First-principles data

Cu2HgGeSe2S2 (C2) by r2SCAN+rVV10 -> K0 73 GPa
CuAuTe4(11-1) surface (P2/c) by r2SCAN+rVV10 -> surface energy γ 0.50 J/m^2
Y3Se2 (Pnma) by r2SCAN -> crystal density 5.73 g/cm3, formation energy with respect to competing phases 89 meV atom⁻¹, cohesive energy of the solid 5.01 eV/atom, Fermi-level density of states 0.41 per eV per atom
GaSn6Te8 (R-3) by r2SCAN+rVV10 -> K0 26 GPa
Pt2Bi3Sb(010) surface (P21) by r2SCAN+rVV10 -> surface energy γ 0.87 J/m^2
ZrRuSb (F-43m), (110) surface by r2SCAN -> surface energy γ 1.45 J/m^2
Ho3CuSnS7 (P63) by HSE06 (remark: 4f levels left out) -> computed Eg 2.56 eV
zinc-blende beryllium polonide (F-43m) by DD-r2SCANH with spin-orbit coupling -> computed Eg 1.64 eV